Simulation summary

DFT-r2SCAN gives Ag6In2Al (space group C2/c) a main component Vzz of the EFG tensor at In of -5.02 ×10²¹ V/m², a ηQ(In) of 0.29, a magnitude of the In quadrupole coupling constant of 93.6 MHz, a frequency of the uppermost In NQR line of 15.5 MHz, a main component Vzz of the EFG tensor at Al of -1.14 ×10²¹ V/m² and a ηQ(Al) of 0.77.
DFT-r2SCAN predicts that Fe4Ni7Zn (space group P-1) has a formation energy per atom of -0.07 eV atom⁻¹.
DFT-r2SCAN predicts that Ag₃LaS₃ (space group R-3) has a sulfur 3p band centre (filled states only, valence band top at zero) of -2.54 eV.
DFT-r2SCAN gives TaIrCuAl (space group F-43m) a formation energy per atom of -0.55 eV atom⁻¹.
DFT-r2SCAN gives Bi₂Sc₂Na₂O (space group I4/mmm) a lightness (L*) of 63, a redness (a*) of -3, a CIELAB b* of -8 and a metric chroma C*ab of 8.
DFT-r2SCAN gives NiMg₂CaSr (space group P4/mmm) a lightness (L*) of 78, a redness (a*) of -2, a CIELAB b* of 3 and a metric chroma C*ab of 4.
r2SCAN+rVV10 predicts that La₂SrAs₃ (space group P-3m1) has a R(450 nm) of 26 %, a R(550 nm) of 21 %, a R(633 nm) of 24 % and a R(650 nm) of 25 %.
DFT-r2SCAN gives MnSrOS (space group Cmc2₁) an elastic tensor component C11 of 110 GPa, an elastic tensor component C12 of 55.9 GPa, an elastic tensor component C13 of 29.5 GPa, an elastic tensor component C22 of 93.3 GPa, an elastic tensor component C23 of 36.4 GPa and an elastic tensor component C33 of 134 GPa.
DFT-r2SCAN gives ZnAu₂Ca (space group R-3m) a N(EF) with SOC of 0.40 per eV per atom.
r2SCAN+rVV10 predicts that AgK₄At₃ (space group Cmmm) has a nearest-neighbour K–Ag distance of 3.51 Å and a nearest-neighbour K–At distance of 3.56 Å.
r2SCAN+U predicts that VLa₂BaO₅ (space group Immm) has a magnetization M of 0.00 μB/atom.
DFT-HSE06 predicts that Eu3MgTa2O9 (space group P-3m1) has a calculated minimum vertical gap between the valence and conduction bands of 2.01 eV.